Computed values

When the reaction Mo(CH2CHCHCH2)* + O* → Mo* + CH2CHCH(CH2)O* on Mo(110) is calculated with rev-vdW-DF2 (remark: this method puts whole depositions too far uphill), the reaction energy with each species adsorbed separately is 1.95 eV.
When the reaction RuO(tmm)* → RuO* + tmm* on Ru(10-11) (tmm: trimethylenemethane) is calculated with RPBE//rev-vdW-DF2 (remark: this method puts whole depositions too far uphill), the reaction energy with each species adsorbed separately is 0.15 eV.
When the reaction O-H* + Ru(PhEt)(Et-chd) → O-Ru(PhEt)(Et-chd·H)* (Ru(PhEt)(Et-chd) = (1-ethyl-1,4-cyclohexadiene)(ethylbenzene)ruthenium) at a full inhibitor layer of acetic acid (bound by AcOH + OH* → C2H3O2* + H2O; 3.4 per nm²), less one molecule per cell, on amorphous SiO₂ with 4.1 OH per 100 Å² of surface (lateral cell area: 1.45 nm²) is calculated with r2SCAN+rVV10 (remark: not checked against measurements; a spectator ligand has slipped on or left its metal; one patch of a glass that a learned potential made; the slab has a lower form), the reaction energy from the separated reactants to the adsorbed products is 0.12 eV.
When Rh(CH₂CHCHCH₂)(ads) → Rh(ads) + CH₂CHCHCH₂(ads) on Rh(211) is calculated with r2SCAN+rVV10//rev-vdW-DF2 (remark: this method puts whole depositions too far uphill; the slab's lower magnetic state isn't used), the reaction energy with each species adsorbed separately is -0.17 eV.